Computed values

[HSE] Ti4Mo2Si5 [C2/c], C on the Si site (next to 4 Mo, 2 Si and 4 Ti), site fraction 1/20: electronic DOS in a window of about ±0.4 eV centered on the Fermi energy = 0.315 states/eV per atom
[LDA] WMoCrC3 [Amm2]: electronic DOS in a window of about ±0.4 eV centered on the Fermi energy = 0.268 states/eV per atom
[HSE] Ti2Ag [I4/mmm], Y substituting for Ag, 1 in 9: electronic DOS in a window of about ±0.4 eV centered on the Fermi energy = 0.582 states/eV per atom
[optB86b-vdW] Rh3Ge2 [P-3m1], Sn on the Ge site, site fraction 1/12 (remark: doubtful): electronic DOS in a window of about ±0.4 eV centered on the Fermi energy = 0.324 states/eV per atom